First-principles data

Compound & Symmetry & Method & V/N [Å^3/atom] \\
\hline
Cl$_6$Rb$_2$S & Fm-3m & r2SCAN & 27.4 \\